## rhombohedral RbZn2BO3Br2 (No. 155), neutral V_B center, 36-atom cell
PBEsol results
M_tot per cell: 3 μ_B
maximum spin magnetic moment on a single atom: 0.785 μ_B

## tetragonal barium tungsten oxide, Ga_W center, 1 in 8
PBEsol results
M_tot per cell: 3 μ_B
maximum spin magnetic moment on a single atom: 0.589 μ_B

## cubic intermetallic TaMnFeSn (No. 216), neutral V_Mn center, 32-atom cell
rev-vdW-DF2 results
remark: doubtful: the moment doesn't fit the electron count, so bands are partly filled on this k-mesh
M_tot per cell: 0.770 μ_B
maximum spin magnetic moment on a single atom: 0.219 μ_B

## hexagonal HfCrAlC (hafnium chromium aluminum carbide) (No. 187), neutral Al_i center, 32-atom cell
r2SCAN+rVV10 results
remark: doubtful
M_tot per cell: 15.42 μ_B

## trigonal ScAl5N6 (scandium aluminum nitride) (No. 156), Si_Al center (site 1 of 5), 1 in 20
Hartree-Fock results
M_tot per cell: 1 μ_B
maximum spin magnetic moment on a single atom: 0.061 μ_B

## rock-salt tin(II) selenide (No. 225), Nb_Sn center, 1 in 16
PBEsol results
remark: doubtful: the moment doesn't fit the electron count, so bands are partly filled on this k-mesh
M_tot per cell: 1.631 μ_B
maximum spin magnetic moment on a single atom: 1.125 μ_B

## monoclinic Na2MgZrSe4 (sodium magnesium zirconium selenide) (No. 10), neutral Mg_i center, 32-atom cell
r²SCAN results
M_tot per cell: 0.001 μ_B
maximum spin magnetic moment on a single atom: 0.000 μ_B

## cubic tungsten dinitride (WN2) (No. 227), vanadium at the W position, 25% V
r²SCAN results
remark: doubtful
M_tot per cell: 0.245 μ_B
maximum spin magnetic moment on a single atom: 0.035 μ_B

## cubic BaLa2O4 (barium lanthanum oxide) (No. 227), Rb_Ba center, 1 in 4
r2SCAN+rVV10 results
remark: doubtful: the moment doesn't fit the electron count, so bands are partly filled on this k-mesh
M_tot per cell: 0.830 μ_B
maximum spin magnetic moment on a single atom: 0.105 μ_B

## orthorhombic CaV2O5 (calcium vanadium oxide) (No. 59), Ta_V center, 1 in 8
r2SCAN+rVV10 results
remark: doubtful: the moment doesn't fit the electron count, so bands are partly filled on this k-mesh
M_tot per cell: 1.117 μ_B
maximum spin magnetic moment on a single atom: 0.998 μ_B

## Ga4NP2As (P-4m2), Si substituting for As, 1 in 4
r²SCAN results
remark: doubtful
M_tot per cell: 0.333 μ_B
maximum spin magnetic moment on a single atom: 0.078 μ_B

## tetragonal Ra2YOsO6 (radium yttrium osmium oxide) (No. 139), neutral V_Ra center, 40-atom cell
r2SCAN+rVV10 results
remark: not the ground state
M_tot per cell: 10 μ_B
maximum spin magnetic moment on a single atom: 1.312 μ_B

## rhombohedral Y3Sc2In2N7 (yttrium scandium indium nitride) (No. 160), neutral H_i center, 42-atom cell
r²SCAN results
remark: doubtful
M_tot per cell: 0.379 μ_B
maximum spin magnetic moment on a single atom: 0.030 μ_B

## monoclinic K2H2VOF5 (No. 15), neutral Vac_O center, 44-atom cell
r²SCAN results
M_tot per cell: 8 μ_B
maximum spin magnetic moment on a single atom: 1.622 μ_B

## orthorhombic Rb2SnSb2 (rubidium tin antimonide) (No. 72), neutral V_Rb center, 30-atom cell
r²SCAN results
M_tot per cell: 0.998 μ_B
maximum spin magnetic moment on a single atom: 0.110 μ_B

## gamma-nickel(II) orthosilicate, Pt_Ni center, 1 in 8
r2SCAN+rVV10 results
M_tot per cell: 14 μ_B
maximum spin magnetic moment on a single atom: 1.668 μ_B

## AuPS2, neutral S-on-P antisite in a sheet, 32-atom cell
PBEsol results
remark: doubtful: the moment doesn't fit the electron count, so bands are partly filled on this k-mesh
M_tot per cell: 0.776 μ_B
maximum spin magnetic moment on a single atom: 0.082 μ_B

## monoclinic MnSb4Se7 (No. 12), neutral V_Se center (next to 1 Mn and 3 Sb), 36-atom cell
r²SCAN results
remark: not the ground state
M_tot per cell: 15 μ_B
maximum spin magnetic moment on a single atom: 4.465 μ_B

## monoclinic InAl7As7Sb (No. 8), neutral Al_As center (site 1 of 7), 48-atom cell
r²SCAN results
remark: doubtful: the moment doesn't fit the electron count, so bands are partly filled on this k-mesh
M_tot per cell: 1 μ_B
maximum spin magnetic moment on a single atom: 0.152 μ_B

## monoclinic BaMgB2O5 (No. 5), Rb_Ba center, 1 in 6
optB86b-vdW results
remark: doubtful: the moment doesn't fit the electron count, so bands are partly filled on this k-mesh
M_tot per cell: 0.872 μ_B
maximum spin magnetic moment on a single atom: 0.074 μ_B

## BaNiO3 (P63mc), Au substituting for Ni, 1 in 6
PBEsol+SOC results
M_tot per cell: 0.999 μ_B
maximum spin magnetic moment on a single atom: 0.316 μ_B
max. abs. orbital moment on a single atom: 0.016 μ_B

## tetragonal intermetallic Fe4Co4PtNi (No. 99), Mo_Fe center (site 1 of 4), 1 in 16
r2SCAN+rVV10 results
remark: doubtful
M_tot per cell: 78.68 μ_B

## ferropseudobrookite (ferrous dititanate), P_O center (next to 1 Fe and 3 Ti), 1 in 30
PBEsol results
M_tot per cell: 25 μ_B
maximum spin magnetic moment on a single atom: 3.483 μ_B

## orthorhombic Mg3CdSn2O8 (magnesium cadmium tin oxide) (No. 44), N_O center (next to 1 Cd, 2 Mg and 1 Sn), 1 in 16
DD-PBE0 results
M_tot per cell: 1 μ_B

## tetragonal intermetallic MnPt8 (No. 139), Co_Pt center (next to 1 Mn and 11 Pt), 1 in 24
r2SCAN+rVV10 results
remark: doubtful
M_tot per cell: 18.02 μ_B

## trigonal MoSSe (No. 156), As_Se center (site 1 of 3), 8.33% As
DD-RSH-CAM results
remark: doubtful
M_tot per cell: 0.002 μ_B
maximum spin magnetic moment on a single atom: 0.006 μ_B

## monoclinic CsKAgSb (cesium potassium silver antimonide) (No. 11), neutral V_Sb center, 32-atom cell
r2SCAN+rVV10 results
remark: doubtful
M_tot per cell: 0.500 μ_B
maximum spin magnetic moment on a single atom: 0.029 μ_B

## SrTaF7 (P21/m), Se substituting for F (site 3 of 5), 1 in 28
r²SCAN results
M_tot per cell: 1 μ_B
maximum spin magnetic moment on a single atom: 0.661 μ_B

## Pb3CdSe3Te (R3m), neutral Pb-on-Te antisite, 32-atom cell
TPSS results
remark: doubtful: the moment doesn't fit the electron count, so bands are partly filled on this k-mesh
M_tot per cell: 1.552 μ_B
maximum spin magnetic moment on a single atom: 0.285 μ_B

## epsilon-indium(II) selenide (No. 187), B_Se center (site 2 of 2), 1 in 16
rVV10 results
M_tot per cell: 1 μ_B
maximum spin magnetic moment on a single atom: 0.107 μ_B

## ZrCo4Au (F-43m), neutral Au vacancy, 24-atom cell
PBEsol results
remark: doubtful
M_tot per cell: 19.71 μ_B

## rhombohedral BaB2PbO6 (No. 148), N_O center, 1 in 24
r2SCAN+rVV10 results
M_tot per cell: 1 μ_B
maximum spin magnetic moment on a single atom: 0.525 μ_B